DFT results

When a surface Ti atom (bonded to 5 O, and to S of the adsorbate; 2.6 Å below the adsorbate-free surface's top heavy atom) beside intact adsorbed EtSH on chlorinated rutile TiO2(110), with 2.6 terminal Cl and 2.6 bridging Cl per nm² (coverage 0.87 × 10¹⁴ cm⁻²) is calculated with PBEsol ΔSCF on r²SCAN+rVV10 geometries (remark: its lab check passed, but had no case like this; the substrate's Ti line converged slowly; less sure, as electrons probably drifted into a level that the hole pulls down; less sure for a transition metal in a compound), the titanium 2p3/2 core-electron binding energy shift (ΔCEBE) from the same level in the substrate is -0.10 eV.